hybrid DFT (HSE06) predicts that CsCu2NbSe4 [Ama2] has a formation energy of -0.92 eV atom⁻¹.
DFT (r2SCAN) gives RbIrGa4Ge2 [P4/mmm] a formation energy of -0.23 eV atom⁻¹.
DFT (r2SCAN) gives K2Th2O5 [Pnna] a formation energy of -3.13 eV atom⁻¹.
DFT (PBEsol) predicts that FeNb2O3 [P4/mmm] has a formation energy of -1.75 eV atom⁻¹.